Calculated properties

When Ni4Au3 (space group I4/mmm) (spins ferromagnetic) is calculated with r²SCAN+rVV10, the net magnetization is 0.4 μ_B/atom.
We ran WC on Nb3C4 (space group Immm) and found that its density of states N(E) averaged over approximately E_F ± 0.2 eV is 0.469 states/eV per atom.
We ran MACE-MPA-0 (machine-learned potential) on Sc₈ZrN₆ (space group R3̄) and found that its incompressibility is 123 GPa.
When CsCN (space group Cc) (at 0.5 GPa) is calculated with PBEsol, the calculated band gap E_g is 4.9 eV.
When Sr₂MnReO₆ (space group Fm3̄m) is calculated with PBEsol (remark: doubtful), the formation energy is -2.3 eV per atom.
When Ce₂Ir₃PdSi₄ (space group P4̄m2) (at 7.5 GPa) is calculated with PBEsol, the lattice parameter a is 4.068 angstrom, the lattice constant c is 9.783 angstrom, the calculated density is 11.04 g/cm³, the nearest-neighbor distance averaged over all atoms is 2.514 angstrom, the d_min(Si–first shell) is 2.337 angstrom and the d_max from Si to its first coordination shell is 2.421 angstrom.
When Mg₂TiGeO₆ (space group C2/m) is calculated with RPA@r²SCAN, the formation energy is -2.7 eV per atom.
When Mg₇Ga (space group P6̄m2) is calculated with r2SCAN, the calculated density is 2.339 g/cm³, the nearest-neighbor distance averaged over all atoms is 3.074 angstrom, the lattice parameter a is 6.280 angstrom, the lattice constant c is 4.986 angstrom and the average Ga-site bond length (12 nearest neighbors) is 3.104 angstrom.
When CoRh₄ (space group I4/m) (on the lattice of IrRh4) is calculated with SCAN, the net magnetization is 0.7 μ_B/atom.
When Ag₃Co₃Al (space group R3m) (no spin) is calculated with v2-sregTM, the density of states N(E) averaged over approximately E_F ± 0.2 eV is 1.264 states/eV per atom.
When TiCuAl2 (space group P4/mmm) (on the lattice of TiPtAl2) is calculated with TPSS, the density of states N(E) averaged over approximately E_F ± 0.2 eV is 0.542 states/eV per atom and the mean Fermi velocity ⟨v_F⟩ is 4.036 10⁵ m/s.
When In₂Al₃P₅ (space group R3m) (+2% biaxial strain in the (0001) plane) is calculated with PET-MAD-S 1.6 (machine-learned potential), the strain energy per atom is 9.113 meV per atom and the average in-plane stress (tensile positive) is 3.105 GPa.